Calculated properties

ZrHg₃ (No. 221)
functional: r2SCAN
bulk resistivity at room temperature: 39.0 μΩ cm

ScAg₂ (No. 139)
functional: r2SCAN
bulk resistivity at room temperature: 9.3 μΩ cm